Computed values

r²SCAN run on hafnium niobium antimonide Hf2NbSb (P4/mmm), (001) surface plane, a half-occupied layer of Sb termination above Hf finished: surface formation energy = 1.09 J/m2
r²SCAN run on Ba3FeIr2O9 (P63/mmc) finished: N(EF) including spin-orbit coupling = 0.31 per eV per atom
r2SCAN+rVV10 run on (100) In2SiS3 surface (P-1), In termination above S, from the bulk band edges finished: ionization potential (IP) = 4.90 eV
HSE06 run on Sr2ZnSi2O7 (P-421m), F on O's site, site 4e at 0.36 0.86 0.74 finished: (1-/1+) transition level above the valence band = 4.99 eV, (1-/1+) transition level below the conduction band = 0.82 eV
RPA+ on r2SCAN's orbitals run on bixbyite indium oxide, In vacancy hopping, triply negative (remark: not checked against measurements) finished: single-hop diffusion barrier at the shortest hop distance of 3.36 Å = 2.29 eV
HSE06 run on CuAu-I ordered GaInAs2 (P-4m2), nearest-neighbor V_As–Te_As pair, chemically ordered alloy finished: binding energy Eb (positive if bound) for p-type limit, EF = Ev = -0.01 eV, binding energy Eb (positive if bound) for EF = Ev + Eg/2 = -0.01 eV, binding energy Eb (positive if bound) for n-type limit, EF = Ec = 0.06 eV, binding energy Eb (positive if bound) for neutral pair from neutral constituents = 0.06 eV
r2SCAN with HSE06 band edges run on AgBiCr2O8 (I-4), interstitial Cr (remark: further charges may be stable; By its imaginary polar vibration the perfect crystal would distort at 0 K, and these numbers are for the undistorted form) finished: emission linewidth at room temperature for hole capture by the +2 charge state = 0.49 eV
r²SCAN run on TiW7 (Im-3m), Ti and W on each other's sites, charge: 0 finished: E_f (close antisite pair) = -0.07 eV
HSE06 run on thallium gallium iodide TlGaI4 (P2_1/c), (001) surface plane, I termination above I, from the bulk band edges finished: ionization potential (IP) = 7.02 eV
r2SCAN+rVV10 run on Pb0.633Cu0.367S (Fm-3m), randomly mixed alloy (remark: The cell didn't keep the structure that is given, since its atoms moved up to 2.2 Å from their sites and it was strained by 5%, so its values are those of a distorted form) finished: mixing energy = 98.4 meV/atom, regular solution parameter Ω = 0.848 eV per shared site, net spin magnetic moment per atom = 0.03 μB/atom, volumetric mass density = 6.71 g/cm³, V/V_Vegard − 1 = 9.3 %
r²SCAN run on Mo2N (dimolybdenum nitride) (Pmmn), (011) surface plane, Mo termination above MoN finished: average surface stress (fxx + fyy)/2 (positive in tension) = -0.5 N/m
r²SCAN run on (10-11) intermetallic Zr3Pt4 surface (R-3), a half-occupied layer of Zr2Pt termination above Pt finished: average surface stress (fxx + fyy)/2 (positive in tension) = 1.6 N/m
DD-RSH-CAM run on Ga2Te5 (digallium pentatelluride) (Cmc2_1), point defect V_Te, Wyck. 4a, frac. coords. 0 0.14 0.57 (remark: further charges may be stable) finished: (0/2+) transition level above the valence band = 0.08 eV, (0/2+) transition level below the conduction band = 1.20 eV, (1-/0) acceptor level above the valence band = 1.04 eV, (1-/0) acceptor level below the conduction band = 0.23 eV, (2-/1-) double acceptor level above the valence band = 1.28 eV, (2-/1-) double acceptor level below the conduction band = 0.00 eV
r²SCAN run on (001) La6N3SeS2 surface (C2/m), a half-occupied layer of Se termination above La finished: work function φ = 2.75 eV
r²SCAN run on Cu3Au-type Pt3Ti, dilute-limit Y incorporation (remark: it replaces Ti; with a chemical potential of -3.2 eV for the replaced atom) finished: solution enthalpy referenced to the pure solute element = -3.88 eV
r2SCAN+rVV10 with HSE06 band edges run on indium aluminum arsenide InAl2As3 (Cc), point defect V_As, Wyck. 4a, frac. coords. 0.14 0.09 0.39 finished: (0/1+) donor level above the valence band = 0.96 eV, (0/1+) donor level below the conduction band = 1.08 eV, (1-/0) acceptor level above the valence band = 1.00 eV, (1-/0) acceptor level below the conduction band = 1.04 eV, (2-/1-) double acceptor level above the valence band = 1.94 eV, (2-/1-) double acceptor level below the conduction band = 0.10 eV
r²SCAN run on LaPt2B (P6222), (0001) surface, ending in LaPt2 over B finished: work function φ = 3.35 eV
HSE06 run on yttrium cobalt oxide YCo3O6 (C2/m), (131) surface plane, 3 O termination above YCo3, from the bulk band edges finished: ionization potential (IP) = 6.55 eV
r²SCAN run on sillimanite (Al2SiO5), (001) surface plane, AlSiO2 termination above 2 O finished: height of occupied surface states above the valence-band maximum (VBM) = 0.63 eV, average surface stress (fxx + fyy)/2 (positive in tension) = -2.3 N/m
r2SCAN with HSE06 band edges run on K2MgH4 (I4/mmm), K on Mg's site, in equilibrium with the phases into which the crystal would decompose (remark: further charges may be stable) finished: formation energy (charge +1, Fermi level at VBM) = 1.02 eV, formation energy (charge -1, Fermi level at VBM) = 4.70 eV
r2SCAN with HSE06 band edges run on MoO3 (molybdenum trioxide) (P6_3/m), point defect W_Mo (remark: further charges may be stable) finished: emission bandwidth at room temperature for electron capture by a center of charge +1 = 0.68 eV
r²SCAN run on (100) Heusler SnMnRh2 surface (Fm-3m), a half-occupied layer of MnSn termination above 2 Rh finished: work function φ = 4.05 eV
HSE06 run on (010) BeB2C2 surface (Pmmn), Be termination above B4C4, from the bulk band edges finished: EA = 3.15 eV
r2SCAN with HSE06 band edges run on TiGeO4 (P21/c), Ge on Ti's site (remark: Its formation energy is below zero at every Fermi level, so either the crystal takes up this defect in bulk, or a competing phase that would limit it isn't listed) finished: (0/1+) donor level above the valence band = 0.12 eV, (0/1+) donor level below the conduction band = 3.11 eV
r²SCAN run on Ti0.25Fe0.75B (Pnma), randomly mixed alloy finished: atomic volume = 8.8 Å³ per atom
HSE06 run on (111) GaLaOS2 surface (Pbcm), GaS2 termination above O, from the bulk band edges finished: ionization potential (IP) = 6.29 eV
DD-RSH-CAM run on rhombohedral dysprosium oxyfluoride, point defect N_O (remark: further charges may be stable; 4f levels left out) finished: (2+/3+) triple donor level above the valence band = 2.85 eV, (2+/3+) triple donor level below the conduction band = 5.64 eV, (0/2+) transition level above the valence band = 3.50 eV, (0/2+) transition level below the conduction band = 5.00 eV, (1-/0) acceptor level above the valence band = 3.76 eV, (1-/0) acceptor level below the conduction band = 4.73 eV
r2SCAN with HSE06 band edges run on silver copper gallium oxide AgCuGa2O4 (P-6m2), point defect V_O, 2g site at (0, 0, 0.18), under growth conditions most favorable to the defect (remark: further charges may be stable) finished: formation energy (charge 0, Fermi level at VBM) = 2.79 eV
r2SCAN with HSE06 band edges run on ZnInGaO4 (R3m), Rh on Zn's site (remark: further charges may be stable) finished: (2+/3+) triple donor level above the valence band = 0.84 eV, (2+/3+) triple donor level below the conduction band = 2.17 eV, (1+/2+) double donor level above the valence band = 1.41 eV, (1+/2+) double donor level below the conduction band = 1.60 eV, (0/1+) donor level below the conduction band = 0.03 eV
r2SCAN+U run on TiF3 (C2/c), neutral F vacancy, site 8f at 0.2 0.05 0.24, F-rich finished: change in total magnetic moment = 1 μB
r²SCAN run on (010) intermetallic LaNiGa2 surface (Cmmm), Ga termination above La finished: surface relaxation Δz of the outer Ga atoms (relative to the slab center, outward positive) = -0.19 Å
HSE06 run on (101) InCuSeS surface (I2_12_12_1), Cu termination above Se, from the bulk band edges finished: EA = 4.70 eV